Simulation summary

MgVSn in P4/nmm, #129, at 4 GPa by SCAN => mean density of states in a window of roughly ±0.2 eV centred on E_F 0.561 states/eV per atom
BaSrPt2Ge6 in Amm2, #38, -1.5% uniaxial strain along [001], other dimensions held by optB86b-vdW => mean density of states in a window of roughly ±0.2 eV centred on E_F 0.325 states/eV per atom
SnPtS4 in P2/m, #10 by LDA => mean density of states in a window of roughly ±0.2 eV centred on E_F 0.138 states/eV per atom
Ta2NbMoP4 in P3m1, #156 by r2SCAN+SOC => mean density of states in a window of roughly ±0.2 eV centred on E_F 0.302 states/eV per atom
FeV in Pm-3m, -3% biaxial strain in the (001) plane, other dimensions held by r2SCAN+SOC (remark: doubtful) => mean density of states in a window of roughly ±0.2 eV centred on E_F 0.891 states/eV per atom, largest local magnetic moment (spin contribution) 2.095 μ_B, maximum absolute site-resolved orbital moment m_orb 0.034 μ_B [experimental value: unstrained FeV (Pm-3m): ordered moment 0.9 μB (for Fe, ordered alloy, sublattice average, slight atomic disorder, neutron diffraction)]
LaAlSn in P-6m2, #187 by r²SCAN => mean density of states in a window of roughly ±0.2 eV centred on E_F 0.220 states/eV per atom
SrCuZnGa in R3m, #160 by LDA => mean density of states in a window of roughly ±0.2 eV centred on E_F 0.585 states/eV per atom, Fermi velocity averaged over the Fermi surface 4.885 10⁵ m/s
TiPt2S3Se3 in P3m1, #156 by rVV10 => mean density of states in a window of roughly ±0.2 eV centred on E_F 0.170 states/eV per atom, isotropic shear modulus μ (Hill approximation) 28.64 GPa, E_VRH 71.24 GPa, elastic modulus C11 148.5 GPa, elastic modulus C12 44.44 GPa, elastic modulus C13 25.84 GPa
BaIn2 in Fd-3m by r²SCAN => mean density of states in a window of roughly ±0.2 eV centred on E_F 0.590 states/eV per atom, directionally averaged bare plasma frequency 5.101 eV, direction-averaged ρλ 14.36 10⁻¹⁶ Ω m²
FePdNi4 in F-43m, #216 by mBEEF => mean density of states in a window of roughly ±0.2 eV centred on E_F 0.741 states/eV per atom, degree of spin polarisation around E_F -60.62 %, largest local magnetic moment (spin contribution) 3.373 μ_B
TiNb2V2N5 in P3m1 by HSE => mean density of states in a window of roughly ±0.2 eV centred on E_F 0.186 states/eV per atom
AlBNP in Pmm2, +1.2% uniaxial strain along [001] by HSE => mean density of states in a window of roughly ±0.2 eV centred on E_F 0.146 states/eV per atom
TaRu in P4/nmm by LAK => mean density of states in a window of roughly ±0.2 eV centred on E_F 0.684 states/eV per atom, Fermi velocity averaged over the Fermi surface 3.956 10⁵ m/s
AgLaZnIn2 in I-4m2, #119 by r2SCAN+SOC => mean density of states in a window of roughly ±0.2 eV centred on E_F 0.398 states/eV per atom
TiNb2Mo3 in Cmmm, #65 by r2SCAN+SOC => mean density of states in a window of roughly ±0.2 eV centred on E_F 1.051 states/eV per atom
V2S3 in R-3c, #167 by GGA-PBEsol => mean density of states in a window of roughly ±0.2 eV centred on E_F 0.494 states/eV per atom
Hf2PdAg3 in P4mm, #99 by GGA-PBEsol => mean density of states in a window of roughly ±0.2 eV centred on E_F 0.471 states/eV per atom, directionally averaged bare plasma frequency 3.210 eV, in-plane Drude plasma frequency 3.693 eV, intraband plasma frequency ω_p (E ∥ c) 1.903 eV, direction-averaged ρλ 19.30 10⁻¹⁶ Ω m², bulk resistivity × MFP, basal plane 14.12 10⁻¹⁶ Ω m²
Ba2SrCaCd in P4/mmm, #123 by GGA-PBEsol => mean density of states in a window of roughly ±0.2 eV centred on E_F 1.411 states/eV per atom, isotropic shear modulus μ (Hill approximation) 6.10 GPa, E_VRH 16.08 GPa, elastic modulus C11 28.14 GPa, elastic modulus C12 7.15 GPa, elastic modulus C13 7.80 GPa
CaAg2Ge2 in I4/mmm, -2% uniaxial strain along [110] by OFR2 => mean density of states in a window of roughly ±0.2 eV centred on E_F 0.295 states/eV per atom, strain energy per atom 1.884 meV per atom, tension-positive uniaxial stress -1.586 GPa
MoCu6Zn in P4/mmm, #123 by r2SCAN-L => mean density of states in a window of roughly ±0.2 eV centred on E_F 0.725 states/eV per atom
Ba2CuNiGe6 in Amm2, #38, at 8 GPa by SG4 => mean density of states in a window of roughly ±0.2 eV centred on E_F 0.300 states/eV per atom
SnGe4 in R3m, #160, at 1.5 GPa by HSE => mean density of states in a window of roughly ±0.2 eV centred on E_F 0.019 states/eV per atom
Ti2AuC in R-3m, #166 by HSE => mean density of states in a window of roughly ±0.2 eV centred on E_F 0.560 states/eV per atom, Fermi velocity averaged over the Fermi surface 3.573 10⁵ m/s
SnGe in C2/m, #12, at 8 GPa by GGA-PBEsol => mean density of states in a window of roughly ±0.2 eV centred on E_F 0.016 states/eV per atom